amorphous-phase InGaZnO4, O atom (bonded to 3 In and 1 Ga at 1.95 to 2.34 Å), non-defective cell, melt-quench realization 4 by r2SCAN with semicore states (remark: such values missed their lab check; a learned potential made the glass) → oxygen-17 quadrupolar coupling C_Q 1.74 MHz
amorphous oxide with a metal composition of In:Ga:Zn = 4:2:3, O atom (bonded to 4 In; 3.35 Å from the defect) at an O vacancy (charge +2; the missing O was bonded to 2 In, 1 Ga and 1 Zn; nearest metals Zn at 2.0 Å, In at 2.3 Å, In at 2.4 Å, Ga at 2.5 Å and Ga at 2.7 Å) by HSE06 on r2SCAN geometries (remark: such values missed their lab check; a learned potential made the glass) → oxygen-17 quadrupolar coupling C_Q -3.03 MHz
amorphous oxide of In and Ga in the atomic ratio 3:1, O atom (bonded to 1 In and 2 Ga; 2.74 Å from the defect) at interstitial H (charge -1; as a hydroxyl; nearest metals In at 2.6 Å, Ga at 2.8 Å, Ga at 2.8 Å, In at 2.9 Å and Ga at 3.0 Å) by r²SCAN (remark: such values missed their lab check; a learned potential made the glass; it may ionize in a larger cell; metals trap two of the electrons, and in HSE06 such forms are almost never as stable as charge +1) → oxygen-17 quadrupolar coupling C_Q -3.84 MHz, quadrupole asymmetry parameter η 0.78
amorphous Ga2O3, O atom (neighbours Ga at 1.84 Å (which has 4 O), Ga at 1.88 Å (4 O), Ga at 1.95 Å (5 O); 2.58 Å from the defect) at interstitial H (charge -1; as H on metal; nearest metals Ga at 1.6 Å, Ga at 2.5 Å, Ga at 2.6 Å, Ga at 2.8 Å and Ga at 3.7 Å) by r²SCAN (remark: such values missed their lab check; a learned potential made the glass; usually not the lowest form at this charge; includes a lasting rearrangement of the glass) → oxygen-17 quadrupolar coupling C_Q 6.23 MHz, quadrupole asymmetry parameter η 0.36
amorphous In-Zn oxide (In:Zn = 1:2), O atom (bonded to 1 In and 3 Zn; 3.69 Å from the defect) at interstitial H (charge +1; as a hydroxyl; nearest metals Zn at 2.4 Å, Zn at 2.6 Å, Zn at 2.6 Å, Zn at 2.6 Å and Zn at 2.7 Å) by LAK on r2SCAN geometries (remark: such values missed their lab check; a learned potential made the glass; the structure isn't a minimum in HSE06) → oxygen-17 quadrupolar coupling C_Q 1.71 MHz
amorphous oxide of Ga and Zn in the atomic ratio 1:1, O atom (bonded to 2 Ga and 2 Zn; 3.67 Å from the defect) at an O vacancy (charge 0; the missing O was bonded to 2 Ga and 2 Zn; nearest metals Zn at 1.7 Å, Ga at 1.8 Å, Ga at 1.8 Å, Zn at 2.6 Å and Zn at 3.1 Å) by HSE06 on r2SCAN geometries (remark: such values missed their lab check; a learned potential made the glass) → oxygen-17 quadrupolar coupling C_Q -3.37 MHz
amorphous oxide with a metal composition of In:Ga:Zn = 1:3:6, O atom (bonded to 2 Ga and 1 Zn; 2.89 Å from the defect) at an O vacancy holding one H (charge +1; as H on metal; the missing O was bonded to 2 Ga and 1 Zn; nearest metals Ga at 1.8 Å, Zn at 2.3 Å, Ga at 2.3 Å, Zn at 3.1 Å and Ga at 3.1 Å) by LAK on r2SCAN geometries (remark: such values missed their lab check; a learned potential made the glass) → oxygen-17 quadrupolar coupling C_Q 5.09 MHz
amorphous oxide with a metal composition of In:Ga:Zn = 3:1:1, O atom (bonded to 3 In and 1 Ga at 1.85 to 2.43 Å), non-defective cell, melt-quench realization 1 by HSE06 on r2SCAN geometries (remark: such values missed their lab check; a learned potential made the glass) → oxygen-17 quadrupolar coupling C_Q 3.06 MHz
amorphous In-Zn oxide (In:Zn = 1:3), O atom (bonded to 1 In and 3 Zn at 1.91 to 2.16 Å) (the 3rd highest in coupling of 3 such), defect-free, quenched sample 4 by LAK on r2SCAN geometries (remark: such values missed their lab check; a learned potential made the glass) → oxygen-17 quadrupolar coupling C_Q -2.94 MHz
amorphous oxide with a metal composition of In:Ga:Zn = 3:2:1, O atom (bonded to 1 In, 1 Ga and 1 Zn; 2.63 Å from the defect) at an O vacancy holding two H (charge 0; as two H on metals; the missing O was bonded to 2 In, 1 Ga and 1 Zn; nearest metals Zn at 1.9 Å, Ga at 2.1 Å, In at 2.5 Å, In at 3.1 Å and In at 3.6 Å) by HSE06 on r2SCAN geometries (remark: such values missed their lab check; a learned potential made the glass) → oxygen-17 quadrupolar coupling C_Q 5.74 MHz
amorphous In-Ga-Zn oxide (In:Ga:Zn = 2:1:1), O atom (bonded to 1 In, 1 Ga and 2 Zn; 2.97 Å from the defect) at an O vacancy holding two H (charge +2; as one H on metal and a hydroxyl; the missing O was bonded to 4 In; nearest metals In at 2.0 Å, In at 2.3 Å, In at 2.4 Å, In at 2.7 Å and In at 3.6 Å) by LAK on r2SCAN geometries (remark: such values missed their lab check; a learned potential made the glass) → oxygen-17 quadrupolar coupling C_Q 2.82 MHz
amorphous In-Ga-Zn oxide (In:Ga:Zn = 3:1:2), O atom (bonded to 1 In, 1 Ga and 2 Zn; 3.51 Å from the defect) at interstitial H (charge +1; as a hydroxyl; nearest metals Zn at 2.3 Å, Zn at 2.4 Å, In at 2.6 Å, In at 2.6 Å and In at 2.8 Å) by HSE06 on r2SCAN geometries (remark: such values missed their lab check; a learned potential made the glass) → oxygen-17 quadrupolar coupling C_Q -2.52 MHz
amorphous In-Ga-Zn oxide (In:Ga:Zn = 2:2:1), O atom (bonded to 1 In and 2 Zn; 3.61 Å from the defect) at interstitial H (charge -1; as a hydroxyl; nearest metals In at 2.5 Å, Zn at 2.5 Å, In at 2.9 Å, Zn at 3.0 Å and In at 3.2 Å) by HSE06 on r2SCAN geometries (remark: such values missed their lab check; a learned potential made the glass; metals trap two of the electrons, and in HSE06 such forms are almost never as stable as charge +1; includes a lasting rearrangement of the glass) → oxygen-17 quadrupolar coupling C_Q 3.78 MHz
amorphous In-Ga oxide (In:Ga = 2:1), O atom (bonded to 1 In and 2 Ga; 2.89 Å from the defect) at interstitial H (charge -1; as H on metal; nearest metals Ga at 1.8 Å, In at 1.8 Å, In at 2.9 Å, Ga at 3.0 Å and Ga at 3.3 Å) by HSE06 on r2SCAN geometries (remark: such values missed their lab check; a learned potential made the glass; usually not the lowest form at this charge) → oxygen-17 quadrupolar coupling C_Q 6.34 MHz
amorphous oxide with a metal composition of In:Ga:Zn = 1:1:4, O atom (bonded to 2 In and 2 Zn at 1.94 to 2.63 Å), non-defective cell, melt-quench realization 2 by LAK on r2SCAN geometries (remark: such values missed their lab check; a learned potential made the glass) → oxygen-17 quadrupolar coupling C_Q 3.57 MHz
amorphous-phase In2O3, O atom (bonded to 4 In; 2.90 Å from the defect) at an O vacancy (charge 0; the missing O was bonded to 3 In; nearest metals In at 1.5 Å, In at 1.8 Å, In at 3.0 Å, In at 3.6 Å and In at 3.7 Å) by HSE06 on r2SCAN geometries (remark: such values missed their lab check; a learned potential made the glass) → oxygen-17 quadrupolar coupling C_Q 2.89 MHz